At the DFT-PBEsol level, Mn3Fe3Co2Pd2 intermetallic in P4mm shows a density ρ of 9.112 g/cc, a mean nearest-neighbor separation of 2.465 Å, an a-axis lattice constant of 2.799 Å, a unit-cell parameter c of 15.43 Å and an avg. NN distance at the Pd site (12 neighbors) of 2.693 Å. According to HSE06+D3(BJ), C12H18Cd2Cl4N6S2 in P-1 has an enthalpy of formation of -0.27 eV atom⁻¹. According to BEEF-vdW, La4AgZn2Al intermetallic in C2 has a DOS near E_F (about ±0.4 eV) of 0.951 states/eV per atom. According to vdW-DF2, SrPb2Te3 (strontium lead telluride) in P-3m1 has a Debye temperature from elastic wave velocities of 177.9 K. According to DFT (LDA), Sr3Tl intermetallic in P4/mmm (on the lattice of Sr3Al) has an elastic stiffness coefficient c44 of 17.87 GPa, a Poisson's ratio (Voigt–Reuss–Hill average) of 0.312, a longitudinal sound speed in the polycrystalline material of 2.929 km s⁻¹, a v_t (polycrystal) of 1.531 km s⁻¹ and a Debye temperature from elastic wave velocities of 152.4 K. According to DFT-PBEsol, BN in R3m has a directionally averaged hole effective mass (harmonic mean) of 0.695 m₀. At the PET-OMat-S (machine-learned potential) level, SrInCuS2Se in Cmcm (remark: without LO-TO splitting) shows a highest optical phonon frequency at Γ of 253 cm^-1. At the DFT-HSE06 level, CoAu3 intermetallic in Pm-3m (on the lattice of CoPt3) shows a computed bandgap of 0.00 eV. At the PET-OMat-S (machine-learned potential) level, FeAu intermetallic in Pm-3m (remark: not the ground state) shows a volume of 15.3 Å³/atom. According to r²SCAN+D3(BJ), C6H10N2O4 in Ibam (at 2 GPa) has an effective mass of electrons of 3.54 m₀. According to DFT-PBEsol, Ca2Ir4LiSi3 (calcium iridium lithium silicide) in P-4m2 has an elastic stiffness coefficient c33 of 207.4 GPa, an elastic stiffness coefficient c44 of 53.87 GPa, a Poisson's ratio (Voigt–Reuss–Hill average) of 0.326, a longitudinal sound speed in the polycrystalline material of 4.886 km s⁻¹, a v_t (polycrystal) of 2.480 km s⁻¹ and a Debye temperature from elastic wave velocities of 326.1 K. According to SevenNet-l3i5 (machine-learned potential), MgCdZn4O6 in P3 has a volume of 13.1 Å³/atom.